Crystal & Space group & Functional & Total magnetic moment per atom [μ_B/atom] \\
\hline
ZrNiSiH & P3m1, trigonal & r2SCAN & 0.00 \\
LaNiGe & P6$_{3}$/mmc, hexagonal & r2SCAN & 0.00 \\